Cl<sub>6</sub>KLiPd in P312, no. 149, (11-20) biaxial strain, ε = -0.8% by hybrid DFT (HSE06) -> calculated minimum direct band gap 2.752 eV
NPSe in P3<sub>2</sub>, no. 145 by DFT (LDA) -> elastic tensor component C<sub>13</sub> 28.72 GPa, elastic tensor component C<sub>33</sub> 111.8 GPa, elastic tensor component C<sub>44</sub> 36.89 GPa, Poisson's ratio from the Hill-averaged bulk and shear moduli 0.229, longitudinal wave velocity of the polycrystalline aggregate 4.869 km s⁻¹, transverse elastic wave velocity in the polycrystal 2.888 km s⁻¹
Ag<sub>2</sub>Cu<sub>3</sub>Pt in P-3m1, no. 164 by r2SCAN+rVV10 -> formation energy 0.0 eV atom⁻¹
CuHf<sub>3</sub> in P4/mmm, no. 123, in the unit cell of Hf<sub>3</sub>Pd by optPBE-vdW -> lowest zone-center optical phonon frequency (negative if imaginary) 80.02 cm^-1